First-principles data

We ran r²SCAN on r²SCAN+rVV10 geometries on a C atom (in C10H14IrO4; bonded to H and 2 C; one of 2 alike) of the adsorbed product of the step N-H* + Ir(acac)3 → N-Ir(acac)2* + Hacac on β-Si3N4 (0001) facet functionalized with NH2 at 6.0/nm² and NH at 6.0/nm² (at a coverage of 0.67/nm²) (remark: the product may have lower forms) and found that its Bader effective charge of carbon in the ground state is 0.07 e and its CLS_max − CLS_min for C 1s over like atoms (initial state) is 0.12 eV.
When a C atom (bonded to H, 2 C and Ru; one of 10 alike) of intact adsorbed RuCp2 on Al2O3(0001) (α phase, clean surface) (at a coverage of 0.73/nm²) is calculated with r²SCAN on r²SCAN+rVV10 geometries, the Bader effective charge of carbon in the ground state is -0.14 e, the QTAIM charge of C in the presence of the core hole, including the hole's charge is -1.24 e, the gain in QTAIM electron population of the adsorbate due to the core hole (exaggerates the charge transfer) is 0.09 and the CLS_max − CLS_min for C 1s over like atoms (initial state) is 0.43 eV.